Calculated properties

TPSS predicts that cubic Li3SO4F (space group P-43m) (remark: doubtful) has a hole effective mass (harmonic mean over directions) of 5.110 mₑ.
r2SCAN+rVV10 predicts that ZnC2N2S2 (space group C2/m) (remark: doubtful) has a hole effective mass (harmonic mean over directions) of 0.995 mₑ.
r2SCAN+rVV10 gives HfSi2O6 (space group Cm) a hole effective mass (harmonic mean over directions) of 1.851 mₑ.
r2SCAN predicts that tetragonal MgCaNa2As2 (space group P-4m2) (remark: doubtful) has a hole effective mass (harmonic mean over directions) of 2.280 mₑ.
PBEsol gives rhombohedral Al2GaB2N5 (space group R3m) a hole effective mass (harmonic mean over directions) of 0.785 mₑ, a polycrystalline shear modulus in the Voigt-Reuss-Hill approximation of 117.5 GPa, a Hill-averaged Young's modulus of 302.2 GPa, a C11 of 371.6 GPa and a C12 of 189.0 GPa.
r2SCAN gives orthorhombic ZnLi2SiS4 (space group Pmn21) (remark: doubtful) a hole effective mass (harmonic mean over directions) of 1.317 mₑ.
WC predicts that CsKBi2O5 (space group P1) (remark: doubtful) has a hole effective mass (harmonic mean over directions) of 1.229 mₑ.
rSCAN gives trigonal Al4Se3SCl4 (space group P3m1) (remark: doubtful) a hole effective mass (harmonic mean over directions) of 0.815 mₑ.
LDA predicts that cubic Rb6OTe2 (space group Fm-3m) has a hole effective mass (harmonic mean over directions) of 0.509 mₑ.
mTASK predicts that hexagonal NaBrCl2 (space group P63/mmc) has a hole effective mass (harmonic mean over directions) of 2.396 mₑ.
r2SCAN predicts that tetragonal ordered AlAs0.6Sb0.4 (space group I-4m2) has a hole effective mass (harmonic mean over directions) of 0.256 mₑ.
SOGGA predicts that monoclinic AuRb4ICl2 (space group P2/m) has a hole effective mass (harmonic mean over directions) of 1.914 mₑ.
BEEF-vdW gives monoclinic AlInS3 (space group C2/m) a hole effective mass (harmonic mean over directions) of 3.507 mₑ.
TASK gives rhombohedral AlBiSe3 (space group R3m) a hole effective mass (harmonic mean over directions) of 0.445 mₑ.
rVV10+SOC gives orthorhombic Li4RbCsP2 (space group Pmm2) (remark: doubtful) a hole effective mass (harmonic mean over directions) of 0.513 mₑ.
LDA predicts that trigonal Al5ScN6 (space group P3m1) (remark: doubtful) has a hole effective mass (harmonic mean over directions) of 1.343 mₑ.